{"compound": "ordered Cs₀.₅Rb₀.₅SrCl₃", "space_group": "Amm2", "system": "(001) biaxial strain, ε = +0.5%", "method": "PBE", "energy relative to the unstrained cell [meV/atom]": -0.002, "mean in-plane stress, positive in tension [GPa]": 0.135}
{"compound": "intermetallic RuIrCu₆Al₈", "space_group": "Cmmm", "system": "uniaxial strain ε = -0.5% along [100]", "method": "MACE-MPA-0 (machine-learned potential)", "energy relative to the unstrained cell [meV/atom]": 0.098, "uniaxial stress, positive in tension [GPa]": -0.479}
{"compound": "PdNiSi₂ (palladium nickel silicide)", "space_group": "Pmc2₁", "system": "(100) biaxial strain, ε = +2%", "method": "MACE-MPA-0 (machine-learned potential)", "energy relative to the unstrained cell [meV/atom]": 5.306, "mean in-plane stress, positive in tension [GPa]": 3.183}
{"compound": "Li3N", "space_group": "P6/mmm", "system": "-1% biaxial strain in the (0001) plane", "method": "MACE-MPA-0 (machine-learned potential)", "energy relative to the unstrained cell [meV/atom]": 1.211, "mean in-plane stress, positive in tension [GPa]": -1.828}
{"compound": "B5N2P3", "space_group": "Imm2", "system": "+2% biaxial strain in the (010) plane", "method": "PBEsol", "energy relative to the unstrained cell [meV/atom]": 11.59, "mean in-plane stress, positive in tension [GPa]": 10.03}
{"compound": "InGaO₃ (indium gallium oxide)", "space_group": "R32", "system": "+2% biaxial (0001) strain at constant perpendicular cell length", "method": "PBEsol", "energy relative to the unstrained cell [meV/atom]": 12.34, "mean in-plane stress, positive in tension [GPa]": 8.874}
{"compound": "SnGe7", "space_group": "Cm", "system": "+4.5% shear strain between [010] and [100]", "method": "PET-OMat-S (machine-learned potential)", "energy relative to the unstrained cell [meV/atom]": 4.677, "shear stress [GPa]": 1.302}
{"compound": "TaNbO₅ (tantalum niobium oxide)", "space_group": "C2/m", "system": "uniaxial strain ε = +1% along [010]", "method": "PET-OMat-S (machine-learned potential)", "energy relative to the unstrained cell [meV/atom]": 2.752, "uniaxial stress, positive in tension [GPa]": 6.147}
{"compound": "scheelite-type NaO4I", "space_group": "I41/a", "system": "-3% biaxial strain in the (001) plane", "method": "PBE", "energy relative to the unstrained cell [meV/atom]": 5.214, "mean in-plane stress, positive in tension [GPa]": -1.787}
{"compound": "MgZn₂S₂Se", "space_group": "P3m1", "system": "(0001) biaxial strain, ε = +1.5%", "method": "PET-OMAD-S+D3(BJ) (machine-learned potential)", "energy relative to the unstrained cell [meV/atom]": 3.661, "mean in-plane stress, positive in tension [GPa]": 1.874}
{"compound": "B1 tantalum(IV) carbide", "system": "uniaxial strain ε = -1.5% along [111]", "method": "PBE", "remark": "doubtful: it includes the strain energy of another functional's geometry", "energy relative to the unstrained cell [meV/atom]": 6.572}
{"compound": "intermetallic RhCo₂", "space_group": "C2/m", "system": "-3% [010] uniaxial strain, lateral dimensions fixed", "method": "PBEsol", "remark": "doubtful", "energy relative to the unstrained cell [meV/atom]": 15.78}
{"compound": "In₅GaN₆ (indium gallium nitride)", "space_group": "P31m", "system": "uniaxial strain ε = +1% along [11̄00]", "method": "GFN1-xTB (tight binding)", "energy relative to the unstrained cell [meV/atom]": 0.461, "uniaxial stress, positive in tension [GPa]": 0.908}
{"compound": "CuGaAsCl", "space_group": "I2₁2₁2₁", "system": "(100) biaxial strain, ε = -0.8%", "method": "PET-OMat-S (machine-learned potential)", "energy relative to the unstrained cell [meV/atom]": 0.449, "mean in-plane stress, positive in tension [GPa]": -0.394}
{"compound": "HfTa4C5", "space_group": "Immm", "system": "-1% uniaxial strain along [001]", "method": "MACE-MPA-0 (machine-learned potential)", "energy relative to the unstrained cell [meV/atom]": 1.931, "uniaxial stress, positive in tension [GPa]": -5.465}
{"compound": "ordered WNbSe₃.₅Te₀.₅", "space_group": "Pm", "system": "(001) biaxial strain, ε = -3%", "method": "r2SCAN+D3(BJ)", "energy relative to the unstrained cell [meV/atom]": 27.97, "mean in-plane stress, positive in tension [GPa]": -6.362}
{"compound": "ordered YTa₀.₅Nb₀.₅O₄", "space_group": "C2", "system": "(010) biaxial strain, ε = -2.4%", "method": "SevenNet-l3i5 (machine-learned potential)", "energy relative to the unstrained cell [meV/atom]": 14.87, "mean in-plane stress, positive in tension [GPa]": -7.953}
{"compound": "Rb2InCuCl6", "space_group": "Fm-3m", "system": "+1.2% biaxial strain in the (001) plane", "method": "r²SCAN", "energy relative to the unstrained cell [meV/atom]": 0.157, "mean in-plane stress, positive in tension [GPa]": 0.125}
{"compound": "ordered Sn₀.₁₂₅Si₀.₃₇₅Ge₀.₅", "space_group": "P4̄3m", "system": "(001) biaxial strain, ε = -1%", "method": "MACE-MPA-0 (machine-learned potential)", "energy relative to the unstrained cell [meV/atom]": 1.404, "mean in-plane stress, positive in tension [GPa]": -0.978}
{"compound": "intermetallic MgAu₂Al", "space_group": "P6₃/mmc", "system": "uniaxial strain ε = -3% along [0001]", "method": "EAM (force field)", "energy relative to the unstrained cell [meV/atom]": 6.906, "uniaxial stress, positive in tension [GPa]": -4.051}
{"compound": "cubic aluminium arsenide", "system": "(001) biaxial strain, ε = -1%", "method": "PET-OMat-S (machine-learned potential)", "energy relative to the unstrained cell [meV/atom]": 1.688, "mean in-plane stress, positive in tension [GPa]": -1.128}
{"compound": "SiCO₄", "space_group": "C222₁", "system": "uniaxial strain ε = -2.4% along [001]", "method": "MACE-MPA-0 (machine-learned potential)", "energy relative to the unstrained cell [meV/atom]": 1.659, "uniaxial stress, positive in tension [GPa]": -2.100}
{"compound": "scheelite lanthanum orthoniobate", "system": "(001) biaxial strain, ε = -1%", "method": "PET-OMAD-S (machine-learned potential)", "energy relative to the unstrained cell [meV/atom]": 1.775, "mean in-plane stress, positive in tension [GPa]": -1.987}
{"compound": "1T-HfSe2", "space_group": "P-3m1", "system": "-4.5% biaxial strain in the (0001) plane", "method": "optB86b-vdW", "energy relative to the unstrained cell [meV/atom]": 45.89, "mean in-plane stress, positive in tension [GPa]": -6.663}
{"compound": "Mg3ZnO4", "space_group": "Pm-3m", "system": "+2.4% uniaxial strain along [111], other dimensions held", "method": "PBEsol", "energy relative to the unstrained cell [meV/atom]": 5.329, "uniaxial stress, positive in tension [GPa]": 7.877}
{"compound": "GeBi₃SbTe₇", "space_group": "P3m1", "system": "uniaxial strain ε = +2.4% along [112̄0]", "method": "rev-vdW-DF2", "energy relative to the unstrained cell [meV/atom]": 2.862, "uniaxial stress, positive in tension [GPa]": 1.168}
{"compound": "Cd₃Ga₂SnO₈ (cadmium gallium tin oxide)", "space_group": "Cm", "system": "(100) biaxial strain, ε = +2%", "method": "PBE", "energy relative to the unstrained cell [meV/atom]": 5.384, "mean in-plane stress, positive in tension [GPa]": 3.278}
{"compound": "ordered Rb₀.₅Na₀.₅HO", "space_group": "Pm", "system": "(001) biaxial strain, ε = +2%", "method": "PBE", "energy relative to the unstrained cell [meV/atom]": 1.569, "mean in-plane stress, positive in tension [GPa]": 0.702}
{"compound": "YbMg₂Sb₂ (ytterbium magnesium antimonide)", "space_group": "P3̄m1", "system": "(0001) biaxial strain, ε = +0.75%", "method": "PET-OMat-S (machine-learned potential)", "remark": "doubtful: it relaxed to a cell whose proportions differ from the given one's by over 8%", "energy relative to the unstrained cell [meV/atom]": 0.884, "mean in-plane stress, positive in tension [GPa]": 0.700}
{"compound": "2H-gallium monoarsenide", "system": "(0001) biaxial strain, ε = +0.75%", "method": "RPBE", "energy relative to the unstrained cell [meV/atom]": 0.968, "mean in-plane stress, positive in tension [GPa]": 0.984}
{"compound": "ordered InP₀.₇₅Sb₀.₂₅", "space_group": "Amm2", "system": "uniaxial strain ε = +2.4% along [010]", "method": "SevenNet-0 (machine-learned potential)", "energy relative to the unstrained cell [meV/atom]": 2.259, "uniaxial stress, positive in tension [GPa]": 1.027}
{"compound": "LuScTaNbO₈", "space_group": "P2", "system": "(010) biaxial strain, ε = +4.5%", "method": "SevenNet-l3i5+D3(BJ) (machine-learned potential)", "energy relative to the unstrained cell [meV/atom]": 44.22, "mean in-plane stress, positive in tension [GPa]": 12.61}